First-principles data

formula & symmetry & theory & result \\
\hline
MgSnTeO$_{6}$ & P-31c, #163 & r2SCAN meta-GGA & rms displacement at 298 K (O, c) 0.078 Å; rms displacement at 298 K (O, perpendicular to c) 0.073 Å \\
AlTa3(PO4)6 & R3 & r2SCAN meta-GGA & rms displacement at 298 K (Al, c) 0.073 Å; rms displacement at 298 K (Al, perpendicular to c) 0.069 Å; rms displacement at 298 K (Ta, c) 0.063 Å; rms displacement at 298 K (Ta, perpendicular to c) 0.060 Å; rms displacement at 298 K (P, c) 0.075 Å; rms displacement at 298 K (P, perpendicular to c) 0.068 Å \\
CaZn2WN4 & Pmn21 & r2SCAN meta-GGA & rms displacement at 298 K (Ca, a) 0.076 Å; rms displacement at 298 K (Ca, b) 0.104 Å; rms displacement at 298 K (Ca, c) 0.104 Å; rms displacement at 298 K (Zn, a) 0.084 Å; rms displacement at 298 K (Zn, b) 0.083 Å; rms displacement at 298 K (Zn, c) 0.083 Å \\
nickel gallium aluminum oxide NiGaAlO$_{4}$ & Imma, #74 & r²SCAN+U & rms displacement at 298 K (Al, a) 0.063 Å; rms displacement at 298 K (Al, b) 0.057 Å; rms displacement at 298 K (Al, c) 0.057 Å; rms displacement at 298 K (O, a) 0.064 Å; rms displacement at 298 K (O, b) 0.063 Å; rms displacement at 298 K (O, c) 0.062 Å \\